Simulation summary

Na2LiAlAs2 (Cmce) / r2SCAN / nearest-neighbour Al–As distance: 2.49 angstrom / nearest-neighbour Li–As distance: 2.59 angstrom / nearest-neighbour Na–As distance: 3.01 angstrom
Na2Nb2Se3S (P3m1) / r2SCAN / nearest-neighbour Nb–S distance: 2.54 angstrom / nearest-neighbour Nb–Se distance: 2.62 angstrom / nearest-neighbour Na–S distance: 2.82 angstrom / nearest-neighbour Na–Se distance: 2.90 angstrom
NbPd14Sb (P4/mmm) / r2SCAN / nearest-neighbour Nb–Pd distance: 2.74 angstrom / Pd–Pd nearest-neighbor distance: 2.76 angstrom / nearest-neighbour Pd–Sb distance: 2.77 angstrom
La12Co6Bi (Im-3) / r2SCAN / Co–Co nearest-neighbor distance: 2.27 angstrom / nearest-neighbour La–Co distance: 2.77 angstrom / nearest-neighbour La–Bi distance: 3.77 angstrom
Zr6MnRu5 (Immm) / r2SCAN / nearest-neighbour Zr–Mn distance: 2.78 angstrom / nearest-neighbour Zr–Ru distance: 2.80 angstrom
IrNb4Se10 (P-1) / r2SCAN+rVV10 / nearest-neighbour Nb–Se distance: 2.46 angstrom / nearest-neighbour Ir–Se distance: 2.53 angstrom
PbInMoF6 (P-31c) / r2SCAN+U / nearest-neighbour Mo–F distance: 2.07 angstrom / nearest-neighbour Pb–F distance: 2.49 angstrom / nearest-neighbour In–F distance: 2.69 angstrom
Au4InSi (P-1) / r2SCAN / nearest-neighbour Au–Si distance: 2.45 angstrom / nearest-neighbour Au–In distance: 2.79 angstrom
Sr2Ir (C2/m) / r2SCAN / Ir–Ir nearest-neighbor distance: 2.55 angstrom / nearest-neighbour Sr–Ir distance: 3.07 angstrom
Mg2Co6C (Fm-3m) / r2SCAN / nearest-neighbour Co–C distance: 1.91 angstrom / nearest-neighbour Mg–Co distance: 2.62 angstrom
C30H44P2PtS2 (P-1) / r2SCAN+rVV10 / nearest-neighbour C–H distance: 1.08 angstrom / C–C nearest-neighbor distance: 1.23 angstrom / nearest-neighbour C–S distance: 1.76 angstrom / nearest-neighbour C–P distance: 1.82 angstrom / nearest-neighbour Pt–C distance: 1.99 angstrom
CaBiCr2O6 (Pmn2_1) / r2SCAN+U / nearest-neighbour Cr–O distance: 1.95 angstrom / nearest-neighbour Bi–O distance: 2.29 angstrom / nearest-neighbour Ca–O distance: 2.31 angstrom
Ti4C2PSe (P-6m2) / r2SCAN / nearest-neighbour Ti–C distance: 2.16 angstrom / nearest-neighbour Ti–P distance: 2.51 angstrom / nearest-neighbour Ti–Se distance: 2.61 angstrom
Rb3AgHg2Cl9 (P-3m1) / r2SCAN+rVV10 / nearest-neighbour Ag–Cl distance: 2.56 angstrom / nearest-neighbour Hg–Cl distance: 2.59 angstrom / nearest-neighbour Rb–Cl distance: 3.64 angstrom
Cu4Ge (Imma) / r2SCAN / Cu–Cu nearest-neighbor distance: 2.39 angstrom / nearest-neighbour Cu–Ge distance: 2.51 angstrom
RbPbClF2 (Cmcm) / r2SCAN / nearest-neighbour Pb–F distance: 2.34 angstrom / nearest-neighbour Rb–F distance: 2.78 angstrom / nearest-neighbour Rb–Cl distance: 3.33 angstrom
Ni2CrS4 (Imma) / r2SCAN / nearest-neighbour Ni–S distance: 2.18 angstrom / nearest-neighbour Cr–S distance: 2.36 angstrom
Ba2PtAg3Sn4 (P-4m2) / r2SCAN / nearest-neighbour Ag–Sn distance: 2.74 angstrom / nearest-neighbour Pt–Sn distance: 2.74 angstrom / nearest-neighbour Ba–Pt distance: 3.65 angstrom
La2SiC (P1) / r2SCAN / C–C nearest-neighbor distance: 1.31 angstrom / nearest-neighbour La–C distance: 2.64 angstrom / nearest-neighbour La–Si distance: 2.95 angstrom
K2ZrTeS2 (Cmcm) / r2SCAN+rVV10 / nearest-neighbour Zr–S distance: 2.52 angstrom / nearest-neighbour Zr–Te distance: 2.70 angstrom / nearest-neighbour K–S distance: 3.23 angstrom
Y3Au2Zn (P4/mmm) / r2SCAN / nearest-neighbour Y–Au distance: 3.07 angstrom / nearest-neighbour Y–Zn distance: 3.09 angstrom
Li3Mo(PO4)2 (C2/m) / r2SCAN+U / nearest-neighbour P–O distance: 1.50 angstrom / nearest-neighbour Li–O distance: 1.92 angstrom / nearest-neighbour Mo–O distance: 2.12 angstrom
La2PtGa5 (Cmcm) / r2SCAN / Ga–Ga nearest-neighbor distance: 2.50 angstrom / nearest-neighbour Pt–Ga distance: 2.51 angstrom / nearest-neighbour La–Ga distance: 3.23 angstrom
W2Rh4Pt3 (C2/m) / r2SCAN / nearest-neighbour W–Rh distance: 2.63 angstrom / nearest-neighbour Rh–Pt distance: 2.66 angstrom / nearest-neighbour W–Pt distance: 2.72 angstrom
HfIn2 (Pnma) / r2SCAN / In–In nearest-neighbor distance: 2.94 angstrom / nearest-neighbour Hf–In distance: 2.99 angstrom
CoInAl4 (Pmma) / r2SCAN / nearest-neighbour Co–Al distance: 2.35 angstrom / nearest-neighbour Co–In distance: 2.57 angstrom
LaGeS3 (P2_1/c) / r2SCAN / nearest-neighbour Ge–S distance: 2.19 angstrom / nearest-neighbour La–S distance: 2.91 angstrom
Mg2NiTa2O8 (C2/c) / r2SCAN+U / nearest-neighbour Ta–O distance: 1.83 angstrom / nearest-neighbour Mg–O distance: 1.97 angstrom / nearest-neighbour Ni–O distance: 2.05 angstrom
Fr2AgCl5 (I4mm) / r2SCAN+rVV10 / nearest-neighbour Ag–Cl distance: 2.35 angstrom / nearest-neighbour Fr–Cl distance: 3.60 angstrom
CaPd2Al3 (Cmcm) / r2SCAN / nearest-neighbour Pd–Al distance: 2.50 angstrom / nearest-neighbour Ca–Al distance: 3.22 angstrom
Ba6ON2F3 (C2/m) / r2SCAN / nearest-neighbour Ba–N distance: 2.72 angstrom / nearest-neighbour Ba–O distance: 2.74 angstrom / nearest-neighbour Ba–F distance: 2.83 angstrom
SbP2O6F2 (P-3) / r2SCAN+rVV10 / nearest-neighbour P–O distance: 1.52 angstrom / nearest-neighbour P–F distance: 1.54 angstrom / nearest-neighbour Sb–O distance: 2.11 angstrom